[HSE06] RbCl2F [P4/mmm], (110) facet, d_slab = 8.4 Å: calculated minimum direct energy gap = 4.286 eV